First-principles data

According to r2SCAN+rVV10, the reaction O-H* + SiH3(NEt2) → O-SiH3* + HNEt2 (first ligand exchange) on a-SiO2 surface, OH coverage 4.1 nm⁻² (1.45 nm² supercell) (remark: one patch of a glass that a learned potential made) has a product-state bond length of the newly formed Si–O bond of 1.66 angstrom.
At the r2SCAN+rVV10 level, the etch step (*Si)2(*SiH)Si(OH) + H2O2(g) → (*Si)2Si(OH)2 + *SiH(OH) (H2O2 breaking the Si-Si dimer bond) on (2×1)-reconstructed Si(100) carrying one H on every dimer atom (1.18 nm² supercell) shows a length of the new Si-O bond in the product (shorter of two) of 1.63 Å and a length of the new Si-O bond in the product (longer of two) of 1.68 Å.
At the r2SCAN+rVV10 level, the etch step (*Ge)(*GeH)(*Si)Si(OH) + H2O(g) → (*GeH)(*Si)Si(OH)2 + *GeH (H2O breaking the Si-Ge back bond) on (2×1) Si0.5Ge0.5(100) with one hydrogen atom chemisorbed on each atom of the surface dimers (Si site with initial bond lengths Si–O 1.66 Å, Si–Si 2.36 Å, Si–Ge 2.40 and 2.47 Å, cleavage of the 2.40 Å bond, 1.22 nm² surface cell) (remark: one random arrangement of the alloy) shows a r(Si–O) (newly formed bond, product) of 1.65 angstrom and a r(Ge–H) (newly formed bond, product) of 1.54 angstrom.
At the r2SCAN+rVV10 level, the etch step (*N)2SiF2 + H2O(g) → (*N)SiF2(OH) + *NH (H2O breaking the Si-N back bond; once the site has reacted with 1 HF; the site also has a dative bond to *NH2) on β-Si3N4(0001) with surface densities of 6.0 NH2/nm² and 6.0 NH/nm² (1.50 nm² supercell) shows a length of the Si–O bond formed in the reaction, in the product geometry of 1.66 angstrom and a length of the N–H bond formed in the reaction, in the product geometry of 1.02 angstrom.
At the r2SCAN+rVV10 level, the reaction O-H* + SiH2Cl2 → O-SiH2Cl* + HCl on amorphous Al2O3 with 7.2×10¹⁴ OH/cm² (surface cell area 1.11 nm²) (remark: one patch of a glass that a learned potential made; other bonds change too; the slab has a lower form) shows a bond distance of the new Si-O bond in the final state of 1.59 angstrom.
According to r2SCAN+rVV10, the reaction O-H* + SiMe2(tBu)(NMe2) → O-SiMe2(tBu)* + HNMe2 (SiMe2(tBu)(NMe2) = (tert-butyl)(dimethylamino)dimethylsilane) on amorphous HfO2 with 6.7×10¹⁴ OH/cm² (surface cell area 1.19 nm²) (remark: one patch of a glass that a learned potential made) has a bond distance of the new Si-O bond in the final state of 1.67 angstrom.